Simulation summary

Q: What does r2SCAN on r2SCAN+rVV10 geometries give for a surface W atom (bonded to 10 W, and to O and C of the adsorbate; 0.1 Å above the adsorbate-free surface's top heavy atom; one of 4 alike) beside reacted W(CO)6 (split into C5O5W (on W) and CO (on W)) on adsorbate-free W (110) facet (θ = 0.88 nm⁻²) (remark: other products may be lower)?
A: The Bader atomic charge q(W) in the electronic ground state is 0.20 e, the atoms-in-molecules (AIM) charge on W with the core vacancy present and its charge counted is -0.35 e and the initial-state ΔBE(W 4f7/2) range across like atoms (max − min) is 0.25 eV.